crystal, case, functional, remark, result
nitrogen substituting for oxygen near the interface of amorphous HfO2 on amorphous InGaZn4O7, "interface 2, depth 0.8 Å into a-InGaZn4O7, CN(Hf) = 1, CN(In) = 1, CN(Zn) = 2", HISS, one site in one model; a metastable level in HSE06; the glass itself may hold the carrier; includes a wider rearrangement of the stack; the same calculation in HSE06 missed its lab check, defect level (+1/0) above E_V of a-InGaZn4O7 2.80 eV
nitrogen substituting for oxygen near the interface of amorphous Al2O3 on amorphous InGaZn4O7, "interface 1, depth 6.4 Å into a-InGaZn4O7, CN(Ga) = 1, CN(In) = 1, CN(Zn) = 2", HISS, one site in one model; a nearby site is lower; a lower state of another sort isn't counted; includes a wider rearrangement of the stack; not converged with the cell's size; the same calculation in HSE06 missed its lab check, defect level (+5/+2) above E_V of a-InGaZn4O7 1.76 eV